Calculated properties

According to HSE06 hybrid DFT, Sb_(Ge,Si) at the CoSi2(001)/Si0.5Ge0.5(001) interface (1.62×10¹⁴ atoms/cm²) (remark: a nearly equal site gives another shift; the contact is strongly strained; an idealized interface; the same calculation in r2SCAN failed its lab check) has an energy relative to the main interface site (in place of Ge, in the interior of Si0.5Ge0.5) of 0.66 eV, an energy relative to the main interface site (in place of Si, in the third atomic layer of Si0.5Ge0.5) of 0.24 eV, an energy relative to the main interface site (in place of Ge, in the first atomic layer of Si0.5Ge0.5) of 0.00 eV, an energy relative to the main interface site (in place of Si, in the first atomic layer of CoSi2) of 0.04 eV and an energy relative to the main interface site (in place of Si, in the interior of CoSi2) of 0.54 eV.
According to r2SCAN meta-GGA, amorphous Ta0.9Y0.1O2.4 on GaN (remark: a learned potential made the glass) has an insulator density of 6.739 g/cm³ and an insulator's optical permittivity of 3.886.
At the r2SCAN meta-GGA level, the a-Si0.9Ga0.1O1.42N0.35/Ga2AsSb insulator-semiconductor interface (remark: a learned potential made the glass; this method failed its lab check) shows an insulator density of 2.592 g/cm³ and an insulator's optical permittivity of 2.548.
According to r2SCAN+rVV10, Te(10-10) (P3_121) covered by LaSn3(111) (Pm-3m) (remark: this method failed a lab check: work of separation) has a work of separation of 0.77 J/m².
At the r2SCAN with HSE06 band edges level, a crystalline W3NbC4/a-ZrO2 stack, with 4.5 interfacial O atoms per nm² (remark: a learned potential made the glass; doubtful) shows a hole barrier of 3.805 eV.
According to r2SCAN meta-GGA, Pt_Co at the 7-fold CoSi2(001)/Si(001) interface (0.84×10¹⁴ atoms/cm²) (remark: an idealized interface; this method failed its lab check) has a shift of the electron barrier (doped less clean) of -0.03 eV.
According to r2SCAN+rVV10, the Rh(111)/rutile-structured TiO2(110) interface has a spacing of 1.79 Å.
At the HSE06 + spin-orbit coupling level, the GaP0.9375As0.0625/AlP interface, pseudomorphic on AlP(001) shows an electron barrier from the first layer into the second of -0.564 eV, a hole barrier from the first layer into the second of 0.665 eV, a calculated first layer's gap of 2.148 eV and a calculated second layer's gap of 2.250 eV.
According to r2SCAN+rVV10, the Ni(001)/MoN(0001) interface has a work of separation of 3.91 J/m², a work of adhesion (at most twice the metal's surface energy) of 3.91 J/m², a contact angle of 70 degrees and a spacing of 1.17 Å.
According to r2SCAN with HSE06 band edges, the Au2Pb–β-Ga2O3(100) interface (remark: this method failed its lab check) has an electron barrier of 0.70 eV and a hole barrier of 3.48 eV.
At the r2SCAN meta-GGA level, amorphous SiO2/largely crystalline HfO2 with a mixed oxide layer of 50% La and 50% Sc (remark: a learned potential made the glass) shows a threshold shift of -0.437 V, an added thickness of 2.522 Å and an energy per cation from its crystalline oxide of -0.133 eV.
At the r2SCAN meta-GGA level, Pd dopant on the interfacial Mo site of the MoSi2(110)/Si(001) contact (0.56×10¹⁴ atoms/cm²) (remark: another sort of site lies lower; a nearly equal site gives another shift; an idealized interface; this method failed its lab check) shows a segregation energy (from the interior of MoSi2) of -1.44 eV and a shift of the electron barrier (doped less clean) of 0.01 eV.